Computed values

DFT-r2SCAN run on hydrogen interstitial (H_i) in the vicinity of the bixbyite In2O3(001)–amorphous Al2O3 interface, 2.3 Å inside c-In2O3 (bixbyite) from interface #1, 1 O neighbours at charge +1, 2 In neighbours at charge -1 (remark: one site in one model; shallow levels aren't counted) finished: stable charge state across the band gap of bixbyite In2O3 = 1 e